Computed values

gaseous SiFBr, name: bromofluorosilylene; r²SCAN-D4//ωB97X-D3(BJ) (remark: not checked against measurements); vertical electron affinity (VEA): 0.86 eV; adiabatic EA: 1.10 eV; anion VDE: 1.30 eV
gaseous CrI2, name: chromium diiodide; CCSD(T)//ωB97X-D3(BJ) (remark: not checked against measurements; probably a little low, as the bonds to iodine come out too short); vertical electron affinity (VEA): 2.62 eV; anion VDE: 3.04 eV
gaseous Mo(CO)2(NO), name: dicarbonyl(nitrosyl)molybdenum; ωB97M-V//ωB97X-D3(BJ) (remark: not checked against measurements; spin-contaminated; lacks the spin-orbit correction); vertical electron affinity (VEA): 1.26 eV
gaseous Si(SiH3)2, name: bis(silyl)silicon; ωB97M-V//ωB97X-D3(BJ) (remark: not checked against measurements); vertical electron affinity (VEA): 1.67 eV; adiabatic EA: 1.95 eV; anion VDE: 2.12 eV